DFT results

We ran LDA on r2SCAN+rVV10 geometries on the Mo(110)/P21/c-Hf₀.₅Zr₀.₅O₂(001)/Mo(110) heterostructure in short circuit (8 cation planes thick, ordered alloy, clamped to the polar phase's lattice, twofold axis a along the polar phase's long axis, bcc Mo strained to fit the film, abrupt single-domain model) (remark: the same calculation in HSE06 missed its lab check) and found that its electron barrier (mean of both interfaces) is 0.78 eV and its hole barrier (mean of both interfaces) is 2.95 eV. When a tetragonal P4mm KNbO₃(001) ferroelectric capacitor with Pd(001) electrodes under short-circuit boundary conditions (16 cation planes thick, ending in NbO2 below and KO above, fcc Pd strained to fit the film, abrupt single-domain model, polarized toward the top interface) is calculated with HSE06 band edges on the r2SCAN+rVV10 line-up (remark: this method missed its lab check; carriers spilled into the film in r2SCAN+rVV10, so barriers and fields reflect a pinned band edge, not the interface), the electron barrier (interface that the polarization points away from) is 0.21 eV, the electron barrier (interface that the polarization points toward) is 0.74 eV, the hole barrier (interface that the polarization points away from) is 2.70 eV and the hole barrier (interface that the polarization points toward) is 2.17 eV. When a wurtzite-structured Al₀.₇₅Sc₀.₂₅N(0001) thin film with zirconium-terminated ZrB₂(0001) top and bottom electrodes shorted together (8 cation planes thick, ordered alloy with zigzag chains of the rarer cation, AlB2-type ZrB2 strained to fit the film, abrupt single-domain model) is calculated with HSE06 band edges on the r2SCAN+rVV10 line-up (remark: this method missed its lab check; carriers spilled into the film in r2SCAN+rVV10, so barriers and fields reflect a pinned band edge, not the interface), the electron barrier (interface that the polarization points away from) is 0.33 eV, the electron barrier (interface that the polarization points toward) is 2.32 eV, the hole barrier (interface that the polarization points away from) is 4.87 eV and the hole barrier (interface that the polarization points toward) is 2.88 eV. We ran PBEsol on r2SCAN+rVV10 geometries on a tetragonal P4mm PbTiO₃(001) ferroelectric capacitor with Cr(001) electrodes under short-circuit boundary conditions (17 cation planes thick, ending in PbO, bcc Cr strained to fit the film, abrupt single-domain model) (remark: the same calculation in HSE06 missed its lab check; carriers spilled into the film in r2SCAN+rVV10, so barriers and fields reflect a pinned band edge, not the interface) and found that its electron barrier (interface that the polarization points away from) is -0.14 eV, its electron barrier (interface that the polarization points toward) is 0.01 eV, its hole barrier (interface that the polarization points away from) is 1.85 eV and its hole barrier (interface that the polarization points toward) is 1.69 eV.